Task: estimate the r2SCAN meta-GGA result for hexagonal Rh-Pt-Zn-Sn compound RhPtZn₃Sn₂ [P6₃/mmc].
Answer: resistivity times mean free path along worst axis 19.7 ×10⁻¹⁶ Ω m²

Q: What does r2SCAN meta-GGA give for tetragonal Zr-Pd-In compound ZrPd₁₂In₃ [P4/mmm]?
A: The shear modulus is 51.7 GPa, the Young's modulus is 140 GPa, the Poisson ratio is 0.36, the density is 11.1 g/cm³, the hydrostatic bulk modulus is 165 GPa and the universal anisotropy index is 1.5.